First-principles data

HgZnSeS (Cc, #9), uniaxially strained by -2.4% along [010] by Stillinger-Weber (force field) -> total energy per atom referenced to zero strain 3.467 meV per atom, tension-positive uniaxial stress -1.943 GPa
MgSO4 (Cmcm), at 2.5 GPa by r2SCAN50 -> calculated lowest direct bandgap 11.90 eV
alpha-Bi2SeO5 by r2SCAN+D3(BJ) -> maximum first-shell bond length around bismuth 2.257 Å
Ta2WCo (Fm-3m, #225) by AM05 -> density of states within about 0.2 eV of the Fermi energy 0.774 states/eV per atom, average v_F 3.434 10⁵ m/s, spin polarization ratio near the Fermi energy 25.30 %, largest single-site spin moment (m_max) 0.864 Bohr magnetons
TaWZr2C4 (P2/m) by optB88-vdW -> enthalpy of formation -0.71 eV/atom
wurtzite CdSe, +1% (10-10) biaxial strain by mBEEF -> total energy per atom referenced to zero strain 0.890 meV per atom, mean biaxial stress (tension positive) 0.710 GPa
LaYAgCu (P4mm, #99) by PET-MAD-S 1.6 (machine-learned potential) -> shear modulus (VRH average) 20.50 GPa, E_Hill 55.02 GPa, elastic modulus C11 78.45 GPa, elastic modulus C12 43.55 GPa, elastic modulus C13 48.49 GPa, elastic modulus C33 85.58 GPa
Hg3CdSe4 (R3m, #160), in the unit cell of Hg3ZnSe4 by CAM-B3LYP -> calculated E_g 2.41 eV
Ta4Pd5Pt (Cmmm, #65) by LDA (remark: doubtful: it includes the strain energy of another functional's geometry) -> enthalpy of formation -0.41 eV/atom
LaIrPt (Imma, #74), in the unit cell of LaIrNi by r2SCAN+rVV10 -> calculated E_g 0.00 eV
vacancy-ordered double perovskite Rb2WCl6 by GGA-PBEsol -> density of states within about 0.2 eV of the Fermi energy 1.166 states/eV per atom, shear modulus (VRH average) 7.73 GPa, E_Hill 19.77 GPa, elastic modulus C11 22.34 GPa, elastic modulus C12 11.09 GPa, elastic modulus C44 9.57 GPa
Na2CdCl4 (Cmmm, #65) by r2SCAN+D3(BJ) -> atomic volume 24.1 Å³ per atom